DFT results

Formula & Space group & Theory & Resistivity at 300 K [μΩ cm] \\
\hline
Al16Pt7Zr6 & Fm-3m & r²SCAN & 66.0 \\
HoRuGa3 & Pm-3m & r²SCAN & 36.0 \\
Pd2Si2Zr & I4/mmm & r²SCAN & 21.0 \\
half-Heusler AuMgSn & - & PBEsol+SOC & 8.4 \\
Ge2Mn3Sn & P6/mmm & GGA-PBEsol & 61.0 \\
B4Fe3Mn & Pmm2 & GGA-PBEsol & 36.0 \\
HoNi2Si2 & I4/mmm & r²SCAN & 17.0 \\
YZr4N4 & I4/m & r²SCAN & 32.0 \\
AlC2Mo2Ti MAX phase & - & r²SCAN & 54.0 \\
GeLaMn & P4/nmm & GGA-PBEsol & 120.0 \\
AlCZr3 & Cmcm & r²SCAN & 39.0 \\
C4TaTi3 & Pm-3m & PBEsol+SOC & 14.0 \\
AuBaGa & P213 & PBEsol+SOC & 84.0 \\
SmCoC2 & Amm2 & r²SCAN & 59.0 \\
GaPtTh & P-62m & PBEsol+SOC & 40.0 \\
GeTa & P213 & PBEsol+SOC & 22.0 \\
Mg3Pd2Sr2 & C2/m & r²SCAN & 17.0 \\
Mo2Si & I4/mcm & r²SCAN & 35.0 \\
TaMoN & P4/nmm & PBEsol+SOC & 12.0 \\
B33 HfNi & - & r²SCAN & 26.0 \\
ThAu2 & P6/mmm & r²SCAN & 22.0 \\
CaCu4In & F-43m & r²SCAN & 14.0 \\
TaW3 & Fm-3m & r²SCAN & 4.6 \\
Ga2Mn2Si & P-3m1 & GGA-PBEsol & 37.0 \\